Calculated properties

## Ag1 Cu2 Fr1 Se1 Te1 (space group C2/m), SL with (m, n) = (2, 2)
r²SCAN results
crystal density: 5.303 g/cc
mean nearest-neighbour distance: 2.638 Å
cell parameter a: 9.996 Å
cell length b: 5.338 Å
c: 15.60 Å
β (conventional cell): 91.00 degrees

## ordered Mg$_{0.5}$Cd$_{0.5}$Te (space group P$\bar{4}$m2), (001) in-plane biaxial strain of -1.2%
r²SCAN results
cell parameter a: 4.556 Å
c: 6.587 Å
crystal density: 4.760 g/cc
mean nearest-neighbour distance: 2.799 Å
minimum distance from Cd to its nearest neighbors: 2.834 Å
longest Cd bond length in the first coordination shell: 2.834 Å

## ordered CsK$_{0.5}$Rb$_{0.5}$Se$_{0.25}$S$_{0.75}$ (space group Fmm2)
r²SCAN results
mean atomic volume: 42.4 Å³/atom

## CsAgCaH4 (space group I4mm)
PBEsol results
lowest ω$_{opt}$(Γ) (< 0 if imaginary): -586.8 1/cm
ε$_∞$ (isotropic average): 5.240
orientationally averaged refractive index in the long-wavelength limit: 2.289

## Mn1 Nb4 (space group I4/m), (001) in-plane biaxial strain of +3%
HISS results
theoretical bandgap: 0.00 eV

## Pb2MgSSe2 (space group Imm2)
HSE06 results
theoretical direct gap E$_g$,dir: 1.699 eV

## Zn3TeS2 (space group I212121)
PBEsol results
remark: doubtful
ε$_∞$ (isotropic average): 9.997
orientationally averaged refractive index in the long-wavelength limit: 3.162

## InSn (space group P4/mmm), at 1 GPa
r²SCAN results
density of states within about 0.2 eV of the Fermi energy: 0.478 states/eV per atom
mean Fermi speed: 12.15 10⁵ m/s

## MgZnGa (space group F-43m)
GAM results
bulk modulus K: 37 GPa

## Al2PAs (space group P3m1), +3% uniaxial strain along [0001]
HSE06 results
theoretical direct gap E$_g$,dir: 2.870 eV

## Hg1 Pb1 S2 (space group P$\bar{4}$m2), at 0.5 gigapascals
PBEsol results
mean atomic volume: 29.5 Å³/atom

## Al1 Pd1 Sn1 (space group F$\bar{4}$3m)
r²SCAN results
cell parameter a: 6.161 Å
crystal density: 7.160 g/cc
mean nearest-neighbour distance: 2.668 Å

## Pd3 V2 (space group I4/mmm)
LDA results
ΔH$_f$: -0.25 eV per atom

## γ-cesium lead triiodide, (001) in-plane biaxial strain of -1%
r²SCAN results
remark: without LO-TO splitting
highest optical phonon frequency at Γ: 116 1/cm

## SnCd4Se2Te3 (space group R3m)
HSE06 results
ΔH$_f$: -0.44 eV per atom

## K4CaSnSe2Te2 (space group Pm)
PBEsol results
electron effective mass: 0.75 m₀

## C1 Si3 Sn2 (space group Imm2), (100) in-plane biaxial strain of -1.5%
PBEsol results
density of states within about 0.2 eV of the Fermi energy: 0.155 states/eV per atom
ΔE vs. the undeformed cell: 3.722 meV atom⁻¹
average in-plane stress (tensile positive): -2.132 GPa

## Co2 Cu1 W1 (space group I4/mmm)
HISS results
theoretical bandgap: 0.00 eV

## Co4AlIn2Ge (space group Pmmm), +4.5% biaxial strain in the (001) plane, other dimensions held
r²SCAN results
magnetic moment per atom: 0.43 μB per atom

## L10 TaIr, +1.5% strain along [100], no Poisson relaxation
r²SCAN results
remark: without LO-TO splitting
highest optical phonon frequency at Γ: 170 1/cm

## Au1 Cu2 Pd6 Zn3 (space group Cmmm)
r²SCAN results
mean atomic volume: 14.1 Å³/atom

## ordered La$_2$Te$_{1.5}$Se$_{0.5}$S (space group Pm)
rVV10 results
remark: doubtful
electron effective mass: 0.57 m₀

## Al1 C1 Nb1 (space group P4/nmm)
r²SCAN results
(ρλ)_c: 14.36 10⁻¹⁶ Ω m²

## Co2 Fe1 N1 Pd1 (space group P4/mmm), +3.38% shear, axes [110] and [001]
PBEsol results
remark: without LO-TO splitting
highest optical phonon frequency at Γ: 618 1/cm

## Ag1 Cu1 Si2 Y1 (space group I$\bar{4}$m2)
PBEsol results
density of states within about 0.2 eV of the Fermi energy: 0.209 states/eV per atom
arithmetic mean of the Voigt and Reuss shear moduli: 68.17 GPa
isotropic Young's modulus in the Voigt–Reuss–Hill (VRH) scheme: 171.9 GPa
single-crystal elastic constant C11: 192.1 GPa
single-crystal elastic constant C12: 68.24 GPa
single-crystal elastic constant C13: 87.40 GPa

## Hf5 Sc1 (space group P$\bar{6}$2m)
HSE06 results
remark: doubtful: it includes the strain energy of another functional's geometry
ΔH$_f$: -0.02 eV per atom

## Ga1 In3 N5 Y1 (space group R3m)
evGW0@r²SCAN results
theoretical direct gap E$_g$,dir: 0.802 eV

## Au1 In1 Pt3 Sn1 (space group P3m1)
PBEsol results
lowest ω$_{opt}$(Γ) (< 0 if imaginary): 39.33 1/cm

## LaTiNi2 (space group Amm2)
HSE06 results
ΔH$_f$: -0.13 eV per atom

## Li1 Mg3 O4 Rb1 (space group Cm), in the RbLiCd$_3$O$_4$ lattice
HSE12s results
theoretical direct gap E$_g$,dir: 4.391 eV

## Ga4In2PSb5 (space group P3m1), +1.2% biaxial strain in the (11-20) plane
PBEsol results
mean atomic volume: 29.6 Å³/atom

## Ga1 Ni6 Ta1 (space group P4/mmm)
HSE06 results
remark: doubtful: it includes the strain energy of another functional's geometry
ΔH$_f$: -0.32 eV per atom